DFT results

[HSE06 on r2SCAN geometries] amorphous InGaO_x (In/Ga = 1/2), Ga atom (bonded to 5 O; 3.96 Å from the defect) at an O vacancy holding two H (charge +2; as one H on metal and a hydroxyl; the missing O was bonded to 4 Ga; nearest metals Ga at 1.8 Å, Ga at 2.0 Å, Ga at 2.2 Å, Ga at 2.2 Å and Ga at 3.3 Å) (remark: such values missed their lab check; a learned potential made the glass; the sign means little, as η is near 1): C_Q (e²qQ/h) of ⁷¹Ga = 23.5 MHz
[r2SCAN-D4/SMD//B3LYP-D4] cleavage of the Al-O bond in Al(OH)₂(H₂O)-OSi(OH)₃ (a model cluster for Al silicate) by aqueous H₃PO₄, plus 3 explicit H2O, etchant conc. 1 M, route beginning with attachment of the incoming group to the metal (remark: this method missed its lab check; the metal has fewer neighbors than in many solids, so may react far more easily than its film; the metal may hold too few waters; ωB97M-V's barriers on metals are below measured ones; forms with a further bridge, which can be much lower, were left out): Gibbs free energy of activation ΔG‡ at 25 °C for the greatest climb from the reactants or any previously reached minimum = 34.1 kJ/mol, log10(k_Eyring/s⁻¹) per bond at 25 °C with 1 mol/L etchant = 6.8